| Compound | Space group | System | Method | Result |
|---|---|---|---|---|
| InSiTe3 | - | sheet | HSEsol | calculated band gap 1.42 eV |
| CoPt2Ni2 | R3m | - | PBEsol | density of states within about 0.4 eV of the Fermi level 1.333 states/eV per atom; spin polarisation near the Fermi level -53.54 %; largest spin moment on one atom 1.883 μB |
| Al2Ga6Se5S3 | P3m1 | neutral H interstitial, 48-site supercell | r²SCAN+D3(BJ) | largest shift of a host atom 0.391 Å |
| intermetallic TaAu5 | C2/m | - | PET-MAD-S 1.6 (machine-learned potential) | shear modulus (Hill average) 22.95 GPa; Young's modulus (Hill average) 64.95 GPa; Poisson's ratio (Hill average) 0.415; longitudinal speed of sound in a polycrystal 2.942 km/s; transverse speed of sound in a polycrystal 1.123 km/s; elastic Debye temperature 145.4 K |